Calculated properties

Crystal	Symmetry	Functional	Energy relative to the R-3m order with 29% unlike pairs [meV/atom]
Pb7S4Se3	R3m, no. 160	PBE	0.002